Computed values

LaAg3Si2 (space group Cmmm) / HISS+SOC / DOS near EF (about ±0.2 eV): 0.281 states/eV per atom
NbVN2 (space group Imm2), +1.2% uniaxial strain along [001] / WC / DOS near EF (about ±0.2 eV): 0.162 states/eV per atom / Fermi velocity averaged over the Fermi surface: 2.632 10⁵ m/s
Pd3In (space group Pm-3m), +1.6% uniaxial strain along [110], other dimensions held / DFT (LDA) / DOS near EF (about ±0.2 eV): 0.863 states/eV per atom / Fermi velocity averaged over the Fermi surface: 3.363 10⁵ m/s
ordered ScTe0.5Se0.5 (space group No. 166) / r2SCAN-L / DOS near EF (about ±0.2 eV): 0.595 states/eV per atom / Fermi velocity averaged over the Fermi surface: 3.066 10⁵ m/s / total energy with respect to the P63/mmc structure: 55.85 meV atom⁻¹
MgAlIn2 intermetallic (space group No. 119) / DFT-PBEsol / DOS near EF (about ±0.2 eV): 0.404 states/eV per atom / Fermi velocity averaged over the Fermi surface: 12.52 10⁵ m/s / Hill-averaged shear modulus GH: 13.03 GPa / Young's modulus (Voigt–Reuss–Hill average): 35.95 GPa / stiffness matrix element C11: 64.97 GPa / stiffness matrix element C12: 40.16 GPa
PtNi5 intermetallic (space group No. 65), using the CoNi5 cell parameters / DFT (LDA) / DOS near EF (about ±0.2 eV): 1.655 states/eV per atom / spin polarization near EF: -60.02 % / maximum local spin moment: 0.597 μB
MoGa (space group Cmcm) / HSE12 / DOS near EF (about ±0.2 eV): 0.542 states/eV per atom / Fermi velocity averaged over the Fermi surface: 5.037 10⁵ m/s
zirconium nickel germanide (ZrNiGe) (space group No. 186) / DFT (r2SCAN) / DOS near EF (about ±0.2 eV): 0.248 states/eV per atom / unscreened plasma energy averaged over polarisation directions: 1.570 eV / intraband plasma energy for polarisation parallel to the basal plane: 1.759 eV / Drude plasma energy ħω_p along the c axis: 1.099 eV / (ρλ)_avg over directions: 60.11 10⁻¹⁶ Ω m² / in-plane ρ0 × λ (⊥ c): 59.92 10⁻¹⁶ Ω m²